Computed values

r2SCAN+rVV10 run on Na2LiGdBr6 (space group R3) finished: hole effective mass mh* in the (001) plane = 4.0 m_0, hole mass parallel to the c-axis = 1.2 m_0
r²SCAN run on K2Pt(H2O2)(CN)4 (space group C2/c) finished: hole mass parallel to the c-axis = 0.18 m_0